formula & space group & system & functional & remark & result \\
\hline
Al$_3$Os$_2$ & No. 139 & unsupported nanowire of diameter 0.77 nm with its axis along [110], made, Al$_9$Os$_6$ per period, 15 atoms in total & r²SCAN & magnetic here, unlike the bulk, perhaps spuriously & mean relative bond-length change Δd/d$_0$ on relaxing the ideal bulk-truncated structure -1.8 %; max. NW cross-sectional width (nucleus to nucleus) 6.9 Å \\
Mo3Al & Pm-3n & free-standing 0.42 nm diameter [111] nanowire, 8 atoms per repeat, as Al2Mo6 & r²SCAN & partly reconstructed from the ideal cut; magnetic here, unlike the bulk, perhaps spuriously & mean relative bond-length change Δd/d$_0$ on relaxing the ideal bulk-truncated structure -3.4 % \\